Computed values

We ran GGA-PBEsol on Na5BiO5 in C2/m and found that its theoretical smallest direct gap is 1.111 eV.
When C2Cl4N3P in Cmcm, No. 63 (at 6 GPa) is calculated with DD-PBE0, the theoretical smallest direct gap is 5.506 eV.
When W2SO5 in P4mm, No. 99 is calculated with HSE12, the theoretical smallest direct gap is 2.207 eV.
When Ga4In3P6As in R3m, No. 160 is calculated with GW (G0W0 from HSE06), the theoretical smallest direct gap is 1.766 eV.